Simulation summary

triclinic LiSbClF5 (space group P1) was studied in HSE06, where its computed band-gap energy equals 5.26 eV.